Calculated properties

[GW (G0W0@r2SCAN)] MgCd2Zn3Te6 (Cm), -2.25% biaxial (010) strain at constant perpendicular cell length: computed band-gap energy = 2.20 eV
[PET-OMat-S (machine-learned potential)] PbGe3 (P-4m2): volume per atom = 28.5 Å³/atom
[HSE06] BaMg2Ni3 (P4/mmm): DOS near EF (about ±0.2 eV) = 0.504 states/eV per atom
[rev-vdW-DF2] Hf4ZrS9Te (P3m1): volume per atom = 22.9 Å³/atom
[OFR2] Mo2Al3 (I4/mmm), -1.2% biaxial strain in the (001) plane: DOS near EF (about ±0.2 eV) = 0.541 states/eV per atom, strain energy Es = 3.505 meV/atom, average in-plane normal stress (+ tensile, − compressive) = -2.920 GPa
[r2SCAN] CdSc2SnO6 (R3), -1% uniaxial deformation along [0001]: lattice parameter along the a axis = 5.448 angstrom, unit cell dimension c = 14.41 angstrom, D_calc = 5.607 g/cm³, mean distance to the closest neighbouring atom = 2.073 angstrom, minimum first-shell distance around Sc = 2.057 angstrom, longest center-to-vertex distance in the Sc coordination polyhedron = 2.211 angstrom
[PET-OMat-S (machine-learned potential)] Sn2Zn5Se2Te5 (R3m): E_f = -0.38 eV per atom
[MACE-MPA-0 (machine-learned potential)] Zr3Ru2Pt (P4/mmm): Voigt–Reuss–Hill shear modulus = 38.31 GPa, E_VRH = 107.1 GPa, elastic constant C11 = 248.4 GPa, elastic constant C12 = 135.3 GPa, elastic constant C13 = 159.6 GPa, elastic constant C33 = 186.0 GPa
[r2SCAN] Zr4Fe7Ge6 (Im-3m) (remark: doubtful: it includes the strain energy of another functional's geometry): E_f = -0.30 eV per atom
[PBEsol] ZrSiTe, sheet, +2% uniaxial strain along a shortest lattice vector (remark: doubtful): strain energy Es = 4.478 meV/atom
[vdW-DF3-opt2] Ag3Sn5 (Pmmm) (remark: doubtful: it includes the strain energy of another functional's geometry): E_f = 0.06 eV per atom
[LC-ωPBE] Ge3Si3N8 (R3), +1.5% uniaxial strain along [0001]: computed band-gap energy = 10.43 eV
[EAM (force field)] Pt2NiAl3 (Ibam): Γ-point frequency of the computational cell's topmost phonon branch = 303.9 cm-1, relative energy E_rel (reference: P-4m2 ordering) = -9.410 meV/atom
[PBEsol] PtCuO2 (P2/m): volume per atom = 11.8 Å³/atom
[PBEsol] K2SnF6 (potassium hexafluorostannate) (Fm-3m): E_f = -2.72 eV per atom
[r2SCAN] Hf5Au3 (P4/mmm): volume per atom = 19.9 Å³/atom
[PET-OMat-S (machine-learned potential)] MoTiSiC3 (P3m1): lowest ω_opt(Γ) (< 0 if imaginary) = 86.30 cm-1
[PET-OMat-S (machine-learned potential)] WSnSeS3, ultrathin sheet: E_f = -0.26 eV per atom
[r2SCAN] Pd6S (R-3m): optical reflectance for 589 nm light = 62.70 %, n(589 nm) = 2.445, extinction coefficient at 589 nm = 3.788, n(193 nm) = 1.379, extinction coefficient at 193 nm = 1.744
[LDA] Hf3Ti2Se9Te (P3m1), -4.5% uniaxial deformation along [11-20] (remark: doubtful: the average over energy may be far from the value at the Fermi level itself, and can even change the other way): DOS near EF (about ±0.4 eV) = 0.276 states/eV per atom
[LDA] W3VS6Se2 (P3m1) (remark: doubtful: it includes the strain energy of another functional's geometry): E_f = -0.89 eV per atom
[rVV10] Pt2ZnGe2 (P-3m1), at 8 gigapascals: volume per atom = 17.1 Å³/atom
[HSE06] TiNi5 (Cmmm), +1.5% biaxial strain in the (001) plane, other dimensions held: computed band-gap energy = 0.00 eV
[PBEsol] ZrTi2V6 (C2/m): mean bond length between the V site and its 14 nearest neighbours = 2.846 angstrom